DFT results

| compound | system | method | remark | result |
|---|---|---|---|---|
| Si0.5Ge0.5(100) with OH and H coadsorbed at the Si and Ge sites, respectively, of every dimer, on alternate sides of the row | surface Ge atom (bonded to H and 2 Ge, and to F of the adsorbate; 1.4 Å below the adsorbate-free surface's top heavy atom) beside reacted XeF2 (split into Xe (with no bond to the surface), F (on Ge) and F (on Si)), coverage 0.82 per nm² | r2SCAN+rVV10 | one random arrangement of the alloy; other products may be lower | Ge-H bond distance 1.53 angstrom; Ge–Ge bond length 2.44 angstrom; d(Ge–F_ads) 1.80 angstrom |
| H-terminated Ge(100)-(2×1) (one H per dimer atom) | surface Ge atom (bonded to H and 2 Ge, and to O of the adsorbate; 0.1 Å above the adsorbate-free surface's top heavy atom; one of 2 alike) beside reacted O2 (inserted into a surface Ge-Ge bond), coverage 0.78 per nm² | r2SCAN+rVV10 | other products may be lower | Ge-H bond distance 1.54 angstrom; smallest bond length d(Ge–Ge) 2.43 angstrom; longest Ge–Ge bond 2.45 angstrom; d(Ge–O_ads) 1.83 angstrom |